Computed values

compound & space group & case & functional & (0/−) thermodynamic transition level above the valence band edge [eV] & (0/−) thermodynamic transition level below the conduction band edge [eV] & measured \\
\hline
beta-gallium sesquioxide & C2/m & N_O & HSE06 hybrid DFT & 2.48 & 1.71 & Ga2O3 (β, C2/m): defect level above the valence band 0.165 eV (film, for N, acceptor) \\